First-principles data

At the r2SCAN+rVV10 level, a surface Hf atom (bonded to 6 O and H, and to C of the adsorbate; 1.5 Å below the adsorbate-free surface's top heavy atom) beside intact adsorbed Hf(NEtMe)4 on clean monoclinic HfO2(-111) slab (0.76 nm⁻² coverage) shows a distance from Hf to its nearest bonded O neighbour of 2.06 Å, a longest Hf–O bond of 2.14 Å, a d(Hf–H) of 2.24 Å and a hafnium–carbon bond distance to the adsorbate of 2.88 Å.

At the r2SCAN+rVV10 level, a Hf atom (in C2H7HfO2S; bonded to 2 O and S, and to 2 O of the surface) of the adsorbed product of the step O-Hf(OMe)3* + H2S → O-Hf(OMe)2(SH)* + MeOH (earlier: Hf(OMe)4 monomer binds at O-H and loses OMe as MeOH) on α-cristobalite SiO2(101) with 4.9 single silanols per nm² (coverage 0.61 per nm²) (remark: the product may have lower forms) shows a distance from Hf to its nearest bonded O neighbour of 1.88 Å, a longest Hf–O bond of 1.96 Å, a d(Hf–S) of 2.51 Å, a min. Hf-O bond length (to surface) of 1.95 Å, a distance from Hf to the farthest surface O atom bonded to it of 2.41 Å and a vertical distance above the highest heavy atom of the adsorbate-free surface of 1.3 Å.